First-principles data

Crystal  Space group  Case  Functional  Remark  CBM effective mass [m₀]
Pb2SnTiS6  Amm2  -  DFT (LDA)  -  1.13
aluminum niobium carbide AlNbC2  P63mc  on the lattice of GaNbC2  DFT (r2SCAN)  -  0.35
ordered Sn0.25Si0.75O2  C2  -  RPBE  -  0.79
Y2GeSnO7  Cm  -1.5% biaxial strain in the (010) plane  optB88-vdW  -  0.45
GaAlAs2  P3m1  -1.5% biaxial strain in the (0001) plane  DFT (PBEsol)  -  0.07
lutetium aluminum oxide LuAlO3  R3c  +1.6% biaxial strain in the (0001) plane, other dimensions held  rSCAN  -  0.39
indium scandium aluminum arsenide In2ScAlAs4  P3m1  -  DFT (PBE)  -  0.08
PbSnO2  -  sheet  WC  -  0.80
Ga2AlP2As  P3m1  -1.2% biaxial strain in the (0001) plane  DFT (PBE)  -  0.37
Sc2TiSiO7  Cm  +1% uniaxial strain along [100]  DFT (PBEsol)  doubtful  2.95
tin silicide SnSi11  Cm  -2.25% uniaxial strain along [001], other dimensions held  GFN1-xTB (tight binding)  doubtful  0.40
strontium rhenium hydride Sr3ReH7  P63/mmc  +3% uniaxial strain along [0001], other dimensions held  DFT (PBEsol)  -  0.99
ilmenite-type MnNiO3  R-3  +4.5% uniaxial strain along [1-100]  PW91  not the ground state; doubtful  2.31
ordered Ga0.5Al1.5O3  Cm  +2% uniaxial strain along [100]  WC  -  0.34
ordered Ga0.25Al0.75N  Cm  -0.5% biaxial strain in the (001) plane  PBE+D3  -  0.32
LuVHg intermetallic  Fmm2  -  DFT (r2SCAN)  doubtful: the gap is so narrow that the bands may be inverted  1.27
magnesium titanium oxide MgTiO3  C2/m  +1% biaxial strain in the (001) plane  DFT (r2SCAN)  -  5.07
In2SeS  P63mc  -  PBEsol+D3  -  0.09
CdZn5O6  P3m1  -  DFT (PBE)  doubtful: the gap is so narrow that the bands may be inverted  0.08
Mg2SnSiN4  I-4  +3% biaxial strain in the (100) plane, other dimensions held  DFT (PBEsol)  -  0.23
TiGeN2O  Cc  +2.25% shear strain between [001] and [100]  GLLB-SC  -  2.29
lithium lead oxide Li8PbO6  R-3  -  WC  -  0.63
NaOH  R3m  +0.75% shear strain between [0001] and [11-20]  mBJ  -  0.60
Sr2OSe  R-3m  -  DFT (LDA)  -  0.43
GeSc2Te4  R-3m  -  DFT (LDA)  -  0.77
SiPCl  Ima2  -  PBE+D3(BJ)  -  0.70
MgCdCu4Si2Se8  Pm  -2% biaxial strain in the (001) plane  DFT (PBEsol)  -  0.10
SiGe5P8  Pm  -  LAK  doubtful: the gap is so narrow that the bands may be inverted  0.35
lanthanum yttrium lutetium oxide LaY2LuO6  P3m1  -  LAK  doubtful  1.75
Sr2SnZrO6  Amm2  -  vdW-DF-C09  -  0.30
Ca2BiTaO6  I4/m  -  DFT (PBEsol)  -  0.65
BiPF10  P-1  -  PBE+D3(BJ)  -  1.78